Relaxed structures from a DFT study of these cases:
- the reaction Ti(SCH3)3* + CH3SH(g) → Ti(SCH3)4* + H* (on O) at a top Ti atom (originally bonded to 5 O) on bare rutile TiO2(110)
- the reaction Ti(SCH3)4* + 4 H* (on O) → Ti vacancy holding 4 H + Ti(SCH3)4(g) at a top Ti atom (originally bonded to 5 O) on bare rutile TiO2(110)
- the reaction Ti* + 4 CH3SH(g) → Ti vacancy holding 4 H + Ti(SCH3)4(g) at a top Ti atom (originally bonded to 5 O) on bare rutile TiO2(110)
- the etch reaction TiO2(s) + 4 CH3SH(g) → Ti(SCH3)4(g) + 2 H2O(g) of bulk TiO2 (P42/mnm)
- a top Ti atom (originally bonded to 5 O) carrying 3 SCH3 (the surface has 3 H on its O atoms) on bare rutile TiO2(110)
- a top Ti atom (originally bonded to 5 O) carrying 4 SCH3 (the surface has 4 H on its O atoms) on bare rutile TiO2(110)

They can include metastable forms and reference structures, such as a clean host or a free molecule. Learned potentials proposed many of the starting structures, and made any amorphous part.

A slab (C4H28O78S4Ti36), relaxed in r2SCAN+rVV10 with the first 54 atoms held:
150
Lattice="10.9719 0 0 3.3121 10.4601 0 0 0 30" pbc="T T F"
H 0.693 0.504 6
H 3.074 2.247 6
H 5.455 3.991 6
H 7.835 5.734 6
H 10.216 7.477 6
H 12.597 9.221 6
H 6.201 1.511 6.433
O 2.484 1.582 6.391
O 4.865 3.325 6.391
H 8.581 3.255 6.433
H 10.962 4.998 6.433
O 7.245 5.068 6.391
H 2.371 6.741 6.433
O 9.626 6.812 6.391
H 4.751 8.485 6.433
O 12.007 8.555 6.391
H 7.132 10.228 6.433
O 3.415 10.299 6.391
O 6.676 0.872 7.001
O 9.057 2.615 7.001
O 11.438 4.358 7.001
O 2.846 6.102 7.001
O 5.227 7.845 7.001
O 7.608 9.588 7.001
Ti 0 0 8.27
Ti 5.486 0 8.27
O 9.032 0.152 8.27
O 4.321 1.591 8.27
Ti 2.381 1.743 8.27
Ti 7.867 1.743 8.27
O 11.413 1.895 8.27
O 6.701 3.335 8.27
Ti 4.761 3.487 8.27
Ti 10.247 3.487 8.27
O 2.821 3.639 8.27
O 9.082 5.078 8.27
Ti 1.656 5.23 8.27
Ti 7.142 5.23 8.27
O 5.202 5.382 8.27
O 11.463 6.821 8.27
Ti 4.037 6.973 8.27
Ti 9.523 6.973 8.27
O 7.583 7.125 8.27
O 2.871 8.565 8.27
Ti 6.417 8.717 8.27
Ti 11.903 8.717 8.27
O 9.963 8.869 8.27
O 5.252 10.308 8.27
O 6.676 0.872 9.538
O 9.057 2.615 9.538
O 11.438 4.358 9.538
O 2.846 6.102 9.538
O 5.227 7.845 9.538
O 7.608 9.588 9.538
O 2.427 1.753 10.291
O 4.762 3.47 10.301
O 7.145 5.213 10.284
O 9.54 6.97 10.294
O 11.914 8.709 10.294
O 3.323 10.456 10.276
Ti 8.292 6.079 11.43
Ti 13.136 9.628 11.422
Ti 1.299 0.937 11.504
O 11 2.46 11.54
O 7.126 2.754 11.545
Ti 5.873 4.28 11.482
O 9.515 4.523 11.531
O 4.799 5.951 11.542
Ti 2.863 6.082 11.529
O 11.883 6.263 11.536
O 7.179 7.671 11.539
Ti 10.736 7.83 11.473
O 3.294 8.002 11.52
O 5.687 9.732 11.533
O 8.649 0.713 11.554
O 4.755 1.005 11.601
O 2.424 4.219 11.559
Ti 11.429 4.336 11.587
Ti 5.22 7.868 11.586
O 9.566 9.414 11.551
Ti 6.689 0.858 11.676
Ti 3.553 2.572 11.714
Ti 9.047 2.621 11.654
Ti 7.63 9.575 11.652
O 2.346 1.736 12.792
O 7.188 5.21 12.808
O 9.529 6.967 12.831
O 11.909 8.715 12.842
O 3.335 10.42 12.814
O 4.807 3.491 12.859
O 6.748 0.845 13.549
O 9.041 2.663 13.537
O 11.438 4.362 13.518
O 2.844 6.165 13.498
O 5.227 7.885 13.522
O 7.627 9.534 13.554
H 1.212 2.117 14.395
Ti 7.113 5.179 14.595
Ti 9.563 6.959 14.619
Ti 11.903 8.689 14.642
Ti 3.303 10.4 14.594
Ti 1.688 5.138 14.706
Ti 4.106 6.955 14.705
O 2.887 3.786 14.817
O 5.272 5.444 14.819
O 4.462 1.594 14.905
O 11.357 1.868 14.854
Ti 4.65 3.367 14.875
O 11.472 6.837 14.896
O 2.882 8.573 14.898
Ti 5.494 0.062 15.001
O 9.109 0.116 14.95
Ti 7.839 1.72 15.007
O 6.725 3.387 15.006
Ti 10.116 3.462 14.969
O 9.078 5.118 14.97
O 7.634 7.07 14.99
Ti 6.585 8.704 14.972
O 10.02 8.805 14.968
O 5.203 10.228 15.062
H 2.398 0.585 15.187
O 6.741 0.836 16.112
O 9.095 2.592 16.104
O 11.472 4.37 16.072
O 2.898 6.097 16.072
O 5.228 7.801 16.097
O 7.627 9.58 16.1
H 5.376 7.362 16.975
H 11.62 4.394 17.056
S 4.44 3.755 17.358
H 6.738 4.391 17.808
H 6.483 2.627 17.862
Ti 3.072 5.885 17.859
C 6.071 3.595 18.139
S 12.743 7.818 18.055
H 2.118 2.408 18.547
S 5.051 6.602 18.92
S 12.365 4.682 18.988
H 4.242 8.89 18.954
H 5.952 3.664 19.218
C 1.903 2.99 19.441
H 5.929 8.746 19.514
C 4.933 8.307 19.558
C 12.236 8.115 19.772
H 11.762 9.093 19.826
H 1.077 2.544 19.992
H 2.79 3.021 20.07
H 11.529 7.343 20.073
H 13.096 8.089 20.438
H 4.6 8.284 20.594

A slab (C4H28O78S4Ti36), relaxed in r2SCAN+rVV10 with the first 54 atoms held:
150
Lattice="10.9719 0 0 3.3121 10.4601 0 0 0 30" pbc="T T F"
H 0.693 0.504 6
H 3.074 2.247 6
H 5.455 3.991 6
H 7.835 5.734 6
H 10.216 7.477 6
H 12.597 9.221 6
H 6.201 1.511 6.433
O 2.484 1.582 6.391
O 4.865 3.325 6.391
H 8.581 3.255 6.433
H 10.962 4.998 6.433
O 7.245 5.068 6.391
H 2.371 6.741 6.433
O 9.626 6.812 6.391
H 4.751 8.485 6.433
O 12.007 8.555 6.391
H 7.132 10.228 6.433
O 3.415 10.299 6.391
O 6.676 0.872 7.001
O 9.057 2.615 7.001
O 11.438 4.358 7.001
O 2.846 6.102 7.001
O 5.227 7.845 7.001
O 7.608 9.588 7.001
Ti 0 0 8.27
Ti 5.486 0 8.27
O 9.032 0.152 8.27
O 4.321 1.591 8.27
Ti 2.381 1.743 8.27
Ti 7.867 1.743 8.27
O 11.413 1.895 8.27
O 6.701 3.335 8.27
Ti 4.761 3.487 8.27
Ti 10.247 3.487 8.27
O 2.821 3.639 8.27
O 9.082 5.078 8.27
Ti 1.656 5.23 8.27
Ti 7.142 5.23 8.27
O 5.202 5.382 8.27
O 11.463 6.821 8.27
Ti 4.037 6.973 8.27
Ti 9.523 6.973 8.27
O 7.583 7.125 8.27
O 2.871 8.565 8.27
Ti 6.417 8.717 8.27
Ti 11.903 8.717 8.27
O 9.963 8.869 8.27
O 5.252 10.308 8.27
O 6.676 0.872 9.538
O 9.057 2.615 9.538
O 11.438 4.358 9.538
O 2.846 6.102 9.538
O 5.227 7.845 9.538
O 7.608 9.588 9.538
O 2.422 1.75 10.291
O 4.773 3.462 10.293
O 7.155 5.211 10.281
O 9.549 6.969 10.295
O 11.919 8.707 10.297
O 3.338 10.454 10.278
Ti 8.324 6.054 11.418
Ti 13.168 9.624 11.426
O 8.642 0.705 11.53
Ti 1.32 0.922 11.544
O 11.017 2.462 11.536
Ti 5.876 4.281 11.491
O 9.51 4.513 11.543
O 4.795 5.939 11.521
O 11.875 6.255 11.545
O 7.187 7.672 11.532
Ti 10.738 7.857 11.478
O 3.295 8.003 11.53
O 9.564 9.412 11.546
O 5.683 9.719 11.546
Ti 6.682 0.875 11.606
O 4.765 1.006 11.586
O 7.136 2.752 11.559
O 2.41 4.211 11.555
Ti 11.442 4.338 11.565
Ti 2.845 6.108 11.576
Ti 5.259 7.826 11.569
Ti 3.549 2.603 11.673
Ti 9.078 2.583 11.673
Ti 7.626 9.579 11.658
O 0.006 0.002 12.815
O 2.402 1.714 12.799
O 4.799 3.503 12.84
O 7.18 5.224 12.806
O 9.527 6.968 12.837
O 11.901 8.724 12.848
O 6.753 0.821 13.532
O 9.09 2.605 13.546
O 11.41 4.343 13.532
O 2.834 6.141 13.494
O 5.232 7.813 13.504
O 7.61 9.548 13.554
H 3.543 1.375 14.32
Ti 7.114 5.211 14.588
Ti 9.511 6.976 14.621
Ti 11.923 8.73 14.648
Ti 3.386 10.395 14.617
Ti 4.054 6.966 14.686
O 4.387 1.566 14.774
O 2.894 3.78 14.829
O 5.247 5.394 14.819
Ti 7.757 1.708 14.883
Ti 4.618 3.509 14.899
Ti 10.237 3.575 14.905
Ti 12.568 5.18 14.882
O 11.448 6.839 14.942
O 2.853 8.536 14.879
O 9.064 0.093 15.018
O 6.759 3.381 14.955
O 9.075 5.092 14.972
O 7.626 7.064 14.969
Ti 6.437 8.811 14.964
O 9.992 8.804 14.984
O 5.122 10.129 14.966
Ti 8.823 10.397 15.021
O 11.287 1.822 15.123
H 1.26 2.025 15.203
O 11.469 4.32 16.033
O 6.654 0.888 16.069
O 2.896 6.082 16.085
O 5.218 7.751 16.083
O 7.599 9.582 16.101
O 9.022 2.625 16.188
H 9.497 2.005 16.752
H 5.408 7.293 16.953
S 4.397 3.723 17.346
H 6.347 2.468 17.904
H 1.122 3.066 17.912
H 6.72 4.211 17.861
Ti 3.101 5.976 17.909
S 13.099 8.1 18.064
C 5.992 3.461 18.171
S 5.202 6.541 18.849
H 4.692 8.907 18.917
C 1.409 3.183 18.956
H 2.337 2.648 19.148
H 5.839 3.54 19.245
S 1.613 4.953 19.332
H 11.588 2.811 19.603
C 5.234 8.217 19.561
H 6.277 8.519 19.643
C 12.542 8.319 19.782
H 12.297 9.368 19.935
H 11.66 7.702 19.953
H 13.32 8.023 20.484
H 4.787 8.207 20.554

A slab (C4H28O78S4Ti36), relaxed in r2SCAN+rVV10 with the first 54 atoms held:
150
Lattice="10.9719 0 0 3.3121 10.4601 0 0 0 30" pbc="T T F"
H 0.693 0.504 6
H 3.074 2.247 6
H 5.455 3.991 6
H 7.835 5.734 6
H 10.216 7.477 6
H 12.597 9.221 6
H 6.201 1.511 6.433
O 2.484 1.582 6.391
O 4.865 3.325 6.391
H 8.581 3.255 6.433
H 10.962 4.998 6.433
O 7.245 5.068 6.391
H 2.371 6.741 6.433
O 9.626 6.812 6.391
H 4.751 8.485 6.433
O 12.007 8.555 6.391
H 7.132 10.228 6.433
O 3.415 10.299 6.391
O 6.676 0.872 7.001
O 9.057 2.615 7.001
O 11.438 4.358 7.001
O 2.846 6.102 7.001
O 5.227 7.845 7.001
O 7.608 9.588 7.001
Ti 0 0 8.27
Ti 5.486 0 8.27
O 9.032 0.152 8.27
O 4.321 1.591 8.27
Ti 2.381 1.743 8.27
Ti 7.867 1.743 8.27
O 11.413 1.895 8.27
O 6.701 3.335 8.27
Ti 4.761 3.487 8.27
Ti 10.247 3.487 8.27
O 2.821 3.639 8.27
O 9.082 5.078 8.27
Ti 1.656 5.23 8.27
Ti 7.142 5.23 8.27
O 5.202 5.382 8.27
O 11.463 6.821 8.27
Ti 4.037 6.973 8.27
Ti 9.523 6.973 8.27
O 7.583 7.125 8.27
O 2.871 8.565 8.27
Ti 6.417 8.717 8.27
Ti 11.903 8.717 8.27
O 9.963 8.869 8.27
O 5.252 10.308 8.27
O 6.676 0.872 9.538
O 9.057 2.615 9.538
O 11.438 4.358 9.538
O 2.846 6.102 9.538
O 5.227 7.845 9.538
O 7.608 9.588 9.538
O 2.432 1.739 10.287
O 4.778 3.463 10.295
O 7.155 5.208 10.281
O 9.547 6.963 10.29
O 11.92 8.701 10.288
O 3.335 10.446 10.269
Ti 8.317 6.052 11.437
Ti 13.176 9.598 11.422
O 8.649 0.708 11.522
Ti 1.308 0.923 11.538
O 11.015 2.463 11.511
O 2.416 4.211 11.549
Ti 5.885 4.271 11.485
Ti 11.439 4.336 11.536
O 9.519 4.516 11.542
O 4.795 5.937 11.523
O 7.186 7.676 11.539
Ti 10.73 7.844 11.469
O 3.297 7.991 11.534
O 9.564 9.411 11.543
Ti 6.687 0.846 11.635
O 4.768 1.005 11.598
Ti 9.067 2.57 11.609
O 7.143 2.753 11.564
Ti 2.857 6.078 11.56
O 11.884 6.25 11.55
Ti 5.253 7.822 11.588
O 5.686 9.714 11.556
Ti 3.55 2.562 11.694
Ti 7.612 9.574 11.678
O 2.366 1.734 12.784
O 7.174 5.239 12.797
O 9.529 6.98 12.827
O 11.911 8.721 12.823
O 3.328 10.441 12.8
O 4.793 3.502 12.854
O 6.765 0.807 13.533
O 9.124 2.602 13.523
O 11.446 4.327 13.53
O 2.856 6.119 13.523
O 5.222 7.801 13.525
O 7.618 9.551 13.573
Ti 7.104 5.202 14.594
Ti 9.524 7.007 14.625
Ti 11.916 8.695 14.62
Ti 3.398 10.392 14.609
Ti 4.094 6.971 14.748
Ti 10.18 3.553 14.774
Ti 1.709 5.146 14.781
O 5.268 5.405 14.835
O 4.527 1.624 14.908
Ti 7.8 1.637 14.923
Ti 4.683 3.391 14.853
O 6.8 3.361 14.882
O 2.894 3.77 14.94
O 9.099 5.086 14.917
O 11.471 6.835 14.914
O 2.853 8.522 14.918
Ti 5.453 0.041 15.023
O 9.099 0.087 15.009
O 11.324 1.837 15.049
H 1.304 2.032 15.005
O 7.643 7.068 14.986
Ti 6.47 8.818 14.996
O 10.012 8.809 14.973
O 5.109 10.086 15.004
O 6.755 0.836 16.098
O 11.437 4.35 16.059
O 5.233 7.739 16.136
O 7.599 9.603 16.127
O 9.077 2.631 16.163
O 2.877 6.074 16.153
H 9.573 2.072 16.771
H 2.889 1.726 16.908
H 11.83 3.904 16.892
H 5.331 7.328 17.036
H 6.708 5.445 17.064
H 7.375 3.782 17.282
S 4.984 3.747 17.413
C 6.622 4.496 17.609
Ti 3.126 5.397 17.82
C 2.624 1.77 17.964
H 1.859 1.02 18.169
H 3.761 8.761 18.311
S 1.912 3.384 18.426
H 3.508 1.559 18.561
H 6.772 4.731 18.661
S 12.31 6.501 18.785
S 4.773 6.655 18.96
C 4.117 8.332 19.247
H 4.93 8.939 19.644
H 3.293 8.294 19.957
C 12.315 6.092 20.556
H 11.967 5.068 20.688
H 2.35 6.183 20.964
H 11.644 6.779 21.068

A slab (C4H28O78S4Ti36), relaxed in r2SCAN+rVV10 with the first 54 atoms held:
150
Lattice="10.9719 0 0 3.3121 10.4601 0 0 0 30" pbc="T T F"
H 0.693 0.504 6
H 3.074 2.247 6
H 5.455 3.991 6
H 7.835 5.734 6
H 10.216 7.477 6
H 12.597 9.221 6
H 6.201 1.511 6.433
O 2.484 1.582 6.391
O 4.865 3.325 6.391
H 8.581 3.255 6.433
H 10.962 4.998 6.433
O 7.245 5.068 6.391
H 2.371 6.741 6.433
O 9.626 6.812 6.391
H 4.751 8.485 6.433
O 12.007 8.555 6.391
H 7.132 10.228 6.433
O 3.415 10.299 6.391
O 6.676 0.872 7.001
O 9.057 2.615 7.001
O 11.438 4.358 7.001
O 2.846 6.102 7.001
O 5.227 7.845 7.001
O 7.608 9.588 7.001
Ti 0 0 8.27
Ti 5.486 0 8.27
O 9.032 0.152 8.27
O 4.321 1.591 8.27
Ti 2.381 1.743 8.27
Ti 7.867 1.743 8.27
O 11.413 1.895 8.27
O 6.701 3.335 8.27
Ti 4.761 3.487 8.27
Ti 10.247 3.487 8.27
O 2.821 3.639 8.27
O 9.082 5.078 8.27
Ti 1.656 5.23 8.27
Ti 7.142 5.23 8.27
O 5.202 5.382 8.27
O 11.463 6.821 8.27
Ti 4.037 6.973 8.27
Ti 9.523 6.973 8.27
O 7.583 7.125 8.27
O 2.871 8.565 8.27
Ti 6.417 8.717 8.27
Ti 11.903 8.717 8.27
O 9.963 8.869 8.27
O 5.252 10.308 8.27
O 6.676 0.872 9.538
O 9.057 2.615 9.538
O 11.438 4.358 9.538
O 2.846 6.102 9.538
O 5.227 7.845 9.538
O 7.608 9.588 9.538
O 2.418 1.764 10.292
O 4.763 3.471 10.302
O 7.142 5.215 10.277
O 9.554 6.982 10.293
O 11.915 8.719 10.308
O 3.324 10.456 10.291
Ti 8.312 6.111 11.38
Ti 1.294 0.955 11.499
O 10.999 2.451 11.546
O 7.123 2.755 11.549
Ti 5.868 4.304 11.491
O 9.503 4.518 11.524
O 4.803 5.956 11.537
Ti 2.839 6.121 11.544
O 11.872 6.258 11.537
O 7.174 7.675 11.533
Ti 10.754 7.898 11.532
O 3.297 8.008 11.512
Ti 13.124 9.64 11.452
O 5.682 9.736 11.516
O 8.645 0.71 11.566
O 4.753 1.011 11.592
O 2.415 4.219 11.555
Ti 11.414 4.364 11.577
Ti 5.231 7.865 11.565
O 9.557 9.415 11.561
Ti 7.613 9.61 11.627
Ti 6.676 0.89 11.675
Ti 3.542 2.644 11.694
Ti 9.054 2.625 11.672
O 2.388 1.715 12.813
O 7.192 5.212 12.803
O 9.499 6.973 12.817
O 3.348 10.426 12.837
O 4.796 3.506 12.852
O 11.914 8.7 12.882
O 9.024 2.657 13.547
O 11.405 4.328 13.487
O 2.841 6.177 13.463
O 5.224 7.907 13.516
O 7.58 9.563 13.546
O 6.732 0.84 13.551
H 3.63 1.431 14.2
H 1.223 2.095 14.367
Ti 7.127 5.188 14.572
Ti 4.059 6.962 14.645
Ti 9.521 6.965 14.591
Ti 14.222 10.45 14.608
O 4.373 1.593 14.819
O 2.879 3.76 14.795
Ti 12.552 5.111 14.779
O 5.239 5.427 14.777
O 11.416 6.799 14.798
Ti 11.94 8.637 14.784
O 11.382 1.875 14.867
O 2.899 8.581 14.913
O 9.085 0.113 14.968
Ti 7.843 1.797 14.995
O 6.71 3.407 15.007
Ti 4.616 3.547 14.952
Ti 10.182 3.513 15.007
O 9.057 5.131 14.972
O 7.599 7.083 14.957
Ti 6.563 8.718 14.95
O 10.002 8.81 14.976
Ti 8.89 10.453 14.996
O 5.115 10.18 15.259
H 2.203 0.47 15.716
O 11.467 4.395 16.027
O 2.832 6.131 15.989
O 6.665 0.899 16.092
O 9.09 2.595 16.1
O 5.256 7.696 16.106
O 7.616 9.596 16.08
H 4.868 8.22 16.823
H 10.235 6.524 17.182
S 4.394 3.978 17.371
H 6.302 5.464 17.386
S 12.047 8.111 17.477
H 9.648 8.207 17.479
H 6.773 3.755 17.683
Ti 2.645 6.19 17.781
C 10.377 7.445 17.758
C 6.042 4.533 17.899
H 1.782 2.936 18.119
H 11.024 3.331 18.274
C 11.984 3.324 18.784
H 10.266 7.195 18.811
S 4.184 7.443 18.935
H 6.015 4.731 18.969
S 12.408 5.01 19.312
H 0.958 2.715 19.685
H 13.462 8.785 20.011
C 3.241 8.079 20.361
H 2.765 7.262 20.898
H 3.952 8.58 21.017

A slab (C4H28O78S4Ti36), relaxed in r2SCAN+rVV10 with the first 54 atoms held:
150
Lattice="10.9719 0 0 3.3121 10.4601 0 0 0 30" pbc="T T F"
H 0.693 0.504 6
H 3.074 2.247 6
H 5.455 3.991 6
H 7.835 5.734 6
H 10.216 7.477 6
H 12.597 9.221 6
H 6.201 1.511 6.433
O 2.484 1.582 6.391
O 4.865 3.325 6.391
H 8.581 3.255 6.433
H 10.962 4.998 6.433
O 7.245 5.068 6.391
H 2.371 6.741 6.433
O 9.626 6.812 6.391
H 4.751 8.485 6.433
O 12.007 8.555 6.391
H 7.132 10.228 6.433
O 3.415 10.299 6.391
O 6.676 0.872 7.001
O 9.057 2.615 7.001
O 11.438 4.358 7.001
O 2.846 6.102 7.001
O 5.227 7.845 7.001
O 7.608 9.588 7.001
Ti 0 0 8.27
Ti 5.486 0 8.27
O 9.032 0.152 8.27
O 4.321 1.591 8.27
Ti 2.381 1.743 8.27
Ti 7.867 1.743 8.27
O 11.413 1.895 8.27
O 6.701 3.335 8.27
Ti 4.761 3.487 8.27
Ti 10.247 3.487 8.27
O 2.821 3.639 8.27
O 9.082 5.078 8.27
Ti 1.656 5.23 8.27
Ti 7.142 5.23 8.27
O 5.202 5.382 8.27
O 11.463 6.821 8.27
Ti 4.037 6.973 8.27
Ti 9.523 6.973 8.27
O 7.583 7.125 8.27
O 2.871 8.565 8.27
Ti 6.417 8.717 8.27
Ti 11.903 8.717 8.27
O 9.963 8.869 8.27
O 5.252 10.308 8.27
O 6.676 0.872 9.538
O 9.057 2.615 9.538
O 11.438 4.358 9.538
O 2.846 6.102 9.538
O 5.227 7.845 9.538
O 7.608 9.588 9.538
O 2.412 1.736 10.273
O 4.782 3.46 10.278
O 7.176 5.222 10.285
O 9.557 6.962 10.308
O 11.914 8.689 10.301
O 3.326 10.435 10.278
Ti 5.939 4.329 11.384
Ti 13.119 9.567 11.416
O 8.643 0.71 11.52
Ti 1.274 0.902 11.513
O 11.006 2.449 11.521
O 7.136 2.762 11.541
O 2.426 4.199 11.538
O 4.806 5.934 11.517
Ti 8.409 6.099 11.477
O 7.193 7.675 11.534
O 9.564 9.418 11.542
O 5.678 9.714 11.54
Ti 6.7 0.87 11.572
O 4.764 1.014 11.564
Ti 3.527 2.541 11.617
Ti 9.078 2.589 11.626
Ti 11.468 4.334 11.615
O 9.512 4.501 11.572
Ti 2.876 6.089 11.614
O 11.89 6.242 11.573
Ti 5.251 7.834 11.646
Ti 10.754 7.836 11.605
O 3.309 7.995 11.565
Ti 7.629 9.552 11.566
O 0.01 0.012 12.808
O 2.386 1.704 12.766
O 4.766 3.51 12.818
O 7.136 5.209 12.812
O 9.532 6.956 12.848
O 11.922 8.727 12.849
O 6.747 0.878 13.493
O 9.087 2.582 13.548
O 11.493 4.295 13.541
O 2.898 6.096 13.526
O 5.285 7.79 13.546
O 7.588 9.572 13.506
H 2.42 0.51 14.384
Ti 4.684 3.455 14.631
Ti 7.13 5.175 14.582
Ti 3.322 10.421 14.58
Ti 5.395 0.157 14.655
Ti 1.746 5.14 14.75
O 11.502 6.828 14.849
Ti 9.588 6.932 14.79
Ti 11.915 8.706 14.77
O 9.115 0.145 14.876
O 4.467 1.665 14.911
Ti 10.117 3.428 14.926
O 9.054 5.042 14.884
Ti 4.19 7.007 14.939
O 7.62 7.057 14.9
O 2.945 8.61 14.893
O 10.008 8.805 14.943
O 5.285 10.25 14.871
Ti 7.825 1.7 15.017
O 6.691 3.345 14.96
O 2.937 3.81 15.03
O 5.26 5.372 14.995
Ti 6.553 8.66 15.019
O 11.365 1.837 15.107
H 1.313 2.101 15.257
O 6.7 0.652 16.045
O 9.01 2.608 16.088
O 11.422 4.399 16.112
O 2.818 6.211 16.136
O 5.293 7.884 16.087
O 7.832 9.574 16.063
H 11.023 5.044 16.728
H 2.31 6.848 16.672
H 9.548 0.514 17.337
H 8.165 4.918 17.327
H 7.198 6.45 17.334
S 9.598 6.825 17.306
S 11.938 8.722 17.333
Ti 9.481 9.465 17.284
H 3.144 9.686 17.472
C 8.074 5.932 17.725
C 13.122 10.019 17.787
H 3.162 0.09 18.137
S 6.789 0.759 18.696
H 7.992 5.879 18.808
S 7.961 8.836 18.942
H 13.114 10.122 18.87
C 6.87 10.275 19.116
H 4.095 0.667 19.532
H 6.047 9.991 19.771
C 6.878 0.226 20.426
H 10.8 9.789 20.518
H 5.885 0.007 20.817
H 7.334 1.035 20.996

A slab (C4H28O78S4Ti36), relaxed in r2SCAN+rVV10 with the first 54 atoms held:
150
Lattice="10.9719 0 0 3.3121 10.4601 0 0 0 30" pbc="T T F"
H 0.693 0.504 6
H 3.074 2.247 6
H 5.455 3.991 6
H 7.835 5.734 6
H 10.216 7.477 6
H 12.597 9.221 6
H 6.201 1.511 6.433
O 2.484 1.582 6.391
O 4.865 3.325 6.391
H 8.581 3.255 6.433
H 10.962 4.998 6.433
O 7.245 5.068 6.391
H 2.371 6.741 6.433
O 9.626 6.812 6.391
H 4.751 8.485 6.433
O 12.007 8.555 6.391
H 7.132 10.228 6.433
O 3.415 10.299 6.391
O 6.676 0.872 7.001
O 9.057 2.615 7.001
O 11.438 4.358 7.001
O 2.846 6.102 7.001
O 5.227 7.845 7.001
O 7.608 9.588 7.001
Ti 0 0 8.27
Ti 5.486 0 8.27
O 9.032 0.152 8.27
O 4.321 1.591 8.27
Ti 2.381 1.743 8.27
Ti 7.867 1.743 8.27
O 11.413 1.895 8.27
O 6.701 3.335 8.27
Ti 4.761 3.487 8.27
Ti 10.247 3.487 8.27
O 2.821 3.639 8.27
O 9.082 5.078 8.27
Ti 1.656 5.23 8.27
Ti 7.142 5.23 8.27
O 5.202 5.382 8.27
O 11.463 6.821 8.27
Ti 4.037 6.973 8.27
Ti 9.523 6.973 8.27
O 7.583 7.125 8.27
O 2.871 8.565 8.27
Ti 6.417 8.717 8.27
Ti 11.903 8.717 8.27
O 9.963 8.869 8.27
O 5.252 10.308 8.27
O 6.676 0.872 9.538
O 9.057 2.615 9.538
O 11.438 4.358 9.538
O 2.846 6.102 9.538
O 5.227 7.845 9.538
O 7.608 9.588 9.538
O 2.409 1.746 10.271
O 4.78 3.464 10.279
O 7.17 5.225 10.286
O 9.551 6.967 10.306
O 11.904 8.694 10.291
O 3.33 10.442 10.27
Ti 5.934 4.334 11.386
Ti 13.117 9.56 11.409
O 8.641 0.718 11.53
Ti 1.252 0.923 11.503
O 11.001 2.456 11.531
O 7.133 2.761 11.545
O 2.42 4.202 11.547
O 4.8 5.932 11.523
Ti 8.395 6.123 11.477
O 7.193 7.683 11.536
O 3.31 7.996 11.548
Ti 7.607 9.579 11.545
O 5.676 9.719 11.532
Ti 6.704 0.865 11.598
O 4.766 1.018 11.558
Ti 3.519 2.551 11.62
Ti 9.063 2.6 11.626
Ti 11.445 4.354 11.621
O 9.511 4.505 11.563
Ti 2.868 6.083 11.609
O 11.885 6.242 11.565
Ti 5.244 7.838 11.637
Ti 10.748 7.853 11.61
O 9.561 9.422 11.558
O 10.976 0.024 12.789
O 2.386 1.702 12.764
O 4.766 3.506 12.821
O 7.146 5.198 12.815
O 11.948 8.716 12.813
O 9.525 6.947 12.851
O 6.746 0.889 13.524
O 2.872 6.108 13.527
O 5.277 7.791 13.529
O 7.57 9.605 13.501
O 9.067 2.623 13.565
O 11.472 4.314 13.557
H 2.396 0.516 14.31
Ti 4.684 3.445 14.634
Ti 7.125 5.18 14.585
Ti 3.307 10.44 14.562
Ti 5.396 0.111 14.661
O 9.098 0.169 14.843
Ti 1.741 5.148 14.761
Ti 9.557 6.99 14.794
O 2.95 8.628 14.846
Ti 11.909 8.711 14.761
O 10.01 8.845 14.798
O 5.274 10.266 14.827
O 4.506 1.656 14.923
Ti 10.098 3.457 14.931
O 11.458 6.836 14.893
Ti 4.177 7.016 14.924
O 7.586 7.062 14.869
O 6.684 3.348 14.986
O 2.934 3.816 15.031
O 9.044 5.078 14.967
O 5.254 5.379 14.987
Ti 6.531 8.671 14.99
Ti 7.822 1.709 15.053
O 11.347 1.856 15.105
H 1.294 2.112 15.273
O 7.834 9.519 16.045
O 9.004 2.61 16.106
O 11.424 4.405 16.134
O 2.809 6.231 16.133
O 5.263 7.912 16.07
O 6.712 0.65 16.163
H 2.305 6.885 16.657
H 11.039 5.022 16.774
H 2.824 0.53 16.965
S 11.975 8.775 17.206
H 9.575 0.564 17.271
H 3.629 2.043 17.426
H 6.981 7.05 17.421
S 9.416 7.145 17.364
H 3.18 9.747 17.389
Ti 9.441 9.678 17.405
H 7.753 5.436 17.546
C 13.15 10.059 17.7
C 3.215 1.107 17.799
C 7.801 6.483 17.857
H 2.414 1.336 18.503
S 4.467 0.181 18.74
H 13.131 10.141 18.786
H 7.739 6.528 18.943
S 10.25 9.841 19.646
H 10.879 7.496 19.75
H 12.294 8.536 19.985
C 11.235 8.417 20.209
H 11.105 8.364 21.29
